With r2SCAN meta-GGA, we obtain for GaPTe2Se2 (space group P1) an electron effective mass of 0.64 m_e.
Calculations on an atomically thin sheet of Ca2FeO3Br (space group P4/nmm) (2-layer slab) with r2SCAN+D3(BJ) (remark: not the ground state) yield a density of states within about 0.2 eV of the Fermi level of 0.085 states/eV per atom, a spin polarisation near the Fermi level of -24.71 % and a largest spin moment on one atom of 3.752 μB.